DFT results

| compound | symmetry | functional | result |
|---|---|---|---|
| C5H6Cl3GeN | P2_1/c, #14 | r2SCAN+rVV10 | mean net atomic charge of N from Bader analysis -1.35 e; mean net atomic charge of H from Bader analysis 0.19 e; mean net atomic charge of Ge from Bader analysis 1.11 e; mean net atomic charge of C from Bader analysis 0.21 e; mean net atomic charge of Cl from Bader analysis -0.65 e |
| Ba3Na3SbAs2 | P-62m, #189 | r2SCAN+rVV10 | mean net atomic charge of Na from Bader analysis 0.77 e; mean net atomic charge of Ba from Bader analysis 1.24 e; mean net atomic charge of Sb from Bader analysis -2.07 e; mean net atomic charge of As from Bader analysis -1.99 e |
| AlRuNiZr | F-43m, #216 | r2SCAN | mean net atomic charge of Zr from Bader analysis 1.56 e; mean net atomic charge of Ni from Bader analysis -0.92 e; mean net atomic charge of Ru from Bader analysis -2.07 e; mean net atomic charge of Al from Bader analysis 1.43 e |
| SnAg7Se6 | R3, #146 | r2SCAN | mean net atomic charge of Ag from Bader analysis 0.33 e; mean net atomic charge of Sn from Bader analysis 1.31 e; mean net atomic charge of Se from Bader analysis -0.60 e |
| NaBi(SeO4)2 | C2/m | r2SCAN | mean net atomic charge of Na from Bader analysis 0.91 e; mean net atomic charge of Bi from Bader analysis 2.15 e; mean net atomic charge of Se from Bader analysis 2.97 e; mean net atomic charge of O from Bader analysis -1.13 e |
| IrMo2B2 | Immm, #71 | r2SCAN | mean net atomic charge of Mo from Bader analysis 0.94 e; mean net atomic charge of Ir from Bader analysis -0.95 e; mean net atomic charge of B from Bader analysis -0.47 e |
| SnCdSbAs | I2_12_12_1, #24 | r2SCAN+rVV10 | mean net atomic charge of Cd from Bader analysis 0.45 e; mean net atomic charge of Sn from Bader analysis 0.60 e; mean net atomic charge of Sb from Bader analysis -0.37 e; mean net atomic charge of As from Bader analysis -0.68 e |
| SnPtBa2O6 | R-3m, #166 | r2SCAN | mean net atomic charge of Ba from Bader analysis 1.62 e; mean net atomic charge of Pt from Bader analysis 1.57 e; mean net atomic charge of Sn from Bader analysis 2.52 e; mean net atomic charge of O from Bader analysis -1.22 e |